Computed values

When a sheet of InGaSSe (Cm) (2 layers) is calculated with HSE06@PBE (remark: doubtful), the ionization energy is 6.22 eV.
When a 2D sheet of ZrMo₂O₈ (P3̄m1, no. 164) (1 layer) is calculated with PBE+D3(BJ), the ionization energy is 8.81 eV.